DFT results

## MnRuBr5 [C2/m]
r2SCAN+U+rVV10 results
formation energy from the elements: -0.74 eV per atom

## lutetium(III) oxide [Pnma]
HSE06 results
formation energy from the elements: -3.56 eV per atom
measured: Lu2O3 (Ia-3): formation enthalpy -1878.2 kJ/mol (298.15 K)

## K2C2 [Pnma]
r2SCAN results
formation energy from the elements: 0.15 eV per atom

## TiCoAs [P-62m]
r2SCAN results
formation energy from the elements: -0.72 eV per atom

## La4CoCd [F-43m]
r2SCAN results
formation energy from the elements: -0.16 eV per atom

## C7Cl5F3 [Cm]
r2SCAN+rVV10 results
formation energy from the elements: -0.53 eV per atom

## IrVF6 [Fm-3m]
r2SCAN results
formation energy from the elements: -2.32 eV per atom

## LiPN2 [I-42d]
r2SCAN results
formation energy from the elements: -0.96 eV per atom

## LiLuGeO4 [P2/c]
r2SCAN results
formation energy from the elements: -2.60 eV per atom

## Be2TcN3 [Cm], NSP calculation
r2SCAN results
formation energy from the elements: -0.58 eV per atom

## Co4Ni5H [I4/mmm]
r2SCAN results
formation energy from the elements: 0.01 eV per atom

## Ac2CuSnO6 [P21/c]
r2SCAN+rVV10 results
formation energy from the elements: -2.68 eV per atom

## Mg2Mn3Si5P10 [P1]
r2SCAN results
formation energy from the elements: -0.41 eV per atom

## Cs3Au3Sb2 [Cmcm]
r2SCAN results
formation energy from the elements: -0.58 eV per atom

## Ti3Ni4 [R-3]
PBE results
formation energy from the elements: -0.42 eV per atom

## PaHfTe4 [P2/m]
r2SCAN+rVV10 results
formation energy from the elements: -0.96 eV per atom

## cubic Laves phase ZrV2
PBE results
formation energy from the elements: 0.04 eV per atom

## Na2CoMnO4 [Imma]
r2SCAN results
formation energy from the elements: -1.77 eV per atom

## NaScS2 [R-3m]
r2SCAN+rVV10 results
formation energy from the elements: -2.04 eV per atom

## FeCrRh2O6 [R3]
r2SCAN+U results
formation energy from the elements: -1.47 eV per atom

## (H3O)MgF3·6H2O [R3]
r2SCAN+D3 results
formation energy from the elements: -1.42 eV per atom

## CuHS [P213]
HSEsol results
formation energy from the elements: -0.28 eV per atom

## Bf-titanium monoboride
r2SCAN results
formation energy from the elements: -0.89 eV per atom
measured: TiB (Pnma): formation enthalpy -38.3 kcal/mol (298 K, high-temperature equilibrium)

## thorium oxide sulfide [P4/nmm]
HSE06 results
formation energy from the elements: -3.24 eV per atom

## BaPb2Bi [R-3m]
r2SCAN results
formation energy from the elements: -0.53 eV per atom

## B4CS4 [I-4]
r2SCAN results
formation energy from the elements: -0.35 eV per atom

## YFeAl [R-3m]
r2SCAN results
formation energy from the elements: -0.27 eV per atom

## KNaAu2O4 [C2/m]
r2SCAN+rVV10 results
formation energy from the elements: -0.91 eV per atom

## ordered RaTe0.8Se0.2 [I4/m]
r2SCAN results
formation energy from the elements: -2.04 eV per atom

## Gd2Zn6Ge3 [P-62m]
r2SCAN results
formation energy from the elements: -0.44 eV per atom

## SrNbO2N [Ima2]
r2SCAN+rVV10 results
formation energy from the elements: -2.62 eV per atom

## Mo2IrB2 [P4/mbm]
PBE results
formation energy from the elements: -0.40 eV per atom